Computed values

an O vacancy with added NH near the interface of amorphous HfO2 on amorphous In2O3 (2.0 Å into the amorphous HfO2 from interface 1) was studied in DFT-r2SCAN (remark: one site in one model; a metastable level in HSE06; the passivant doesn't stay bonded at the defect; the defect moves or rebonds away from this site; a nearby site is lower; a lower state of another sort isn't counted; includes a wider rearrangement of the stack; the same calculation in HSE06 missed its lab check), where its E$_t$ − E$_v$ (+6/+5), a-In$_2$O$_3$ equals 0.58 eV.